Computed values

r2SCAN meta-GGA predicts that rock-salt BaO [Fm-3m] has an electronic permittivity by r2SCAN of 3.88. Measurements on it find an electronic permittivity of 3.83 (rocksalt). r2SCAN meta-GGA predicts that LiInGeS4 [I-4] has an electronic permittivity by r2SCAN of 4.78. r2SCAN meta-GGA predicts that chalcopyrite CuAlS2 [I-42d] has an electronic permittivity by r2SCAN of 5.99. r2SCAN meta-GGA predicts that CdGa2Se4 (cadmium gallium selenide) [#166] has an electronic permittivity by r2SCAN of 7.19. When CdGa2Se4 (I-4) is measured, the electronic permittivity is 6.2 (along c). r2SCAN meta-GGA gives Ti2NbO2N3 [#12] an electronic permittivity by r2SCAN of 9.04. r2SCAN meta-GGA predicts that Na5AgSb2S6 [#6] has an electronic permittivity by r2SCAN of 4.51. r2SCAN meta-GGA predicts that CdInAlTe4 [#82] has an electronic permittivity by r2SCAN of 7.91. r2SCAN meta-GGA gives Na4WO5 [#2] an electronic permittivity by r2SCAN of 3.18. r2SCAN meta-GGA predicts that Na2HgI4 [#121] has an electronic permittivity by r2SCAN of 3.57. r2SCAN meta-GGA gives GaAlTe3 [#9] an electronic permittivity by r2SCAN of 8.28. r2SCAN meta-GGA predicts that beta-LiAsSe2 has an electronic permittivity by r2SCAN of 11.05. r2SCAN meta-GGA predicts that Bi3TeBr7 [#156] has an electronic permittivity by r2SCAN of 5.73.